Cd4SeSTe2 [No. 6]
functional: DFT-PBEsol
E_form: -0.45 eV per atom

AlIn3O6 [No. 146]
functional: HSE06@PBE
calculated E_g: 3.06 eV

Al3B5As8 [No. 6], at 6 GPa
functional: DFT (LDA)
average volume per atom: 15.3 Å³/atom

copper thiophosphate [No. 31], shear strain of +6.75% between the [100] and [001] directions
functional: PBE0
calculated E_g: 2.86 eV